When N on O's site in β-Ga2O3 (C2/m) (charge 0, spin 1/2, on the O site with 3 Ga at a mean 1.87 Å, about Cs symmetry, nucleus: Ga with 3 O at 1.84 to 1.87 Å and 1 N at 1.88 Å, 1.88 Å from the atom with the most spin, mean of 2 alike) is calculated with HSE06, the ⁶⁹Ga quadrupolar coupling constant CQ is 15.9 MHz, the EFG asymmetry parameter η is 0.52, the Voronoi spin population of the atom is -0.001 electrons, the PAW-sphere s spin population of the atom is -0.007 electrons, the integrated p spin density inside the atomic PAW sphere is -0.009 electrons and the d-orbital spin population in the atom's PAW sphere is 0.009 electrons.
We ran DD-PBE0 on HSE06 geometries on N on Ga's site in wurtzite GaN (P63mc) (charge +1, spin 1/2, about C3v symmetry, nucleus: Ga with 4 N at 1.87 to 1.96 Å, 3.51 Å from the atom with the most spin, mean of 3 alike) and found that its ⁶⁹Ga quadrupolar coupling constant CQ is -20.3 MHz and its Voronoi spin population of the atom is 0.002 electrons.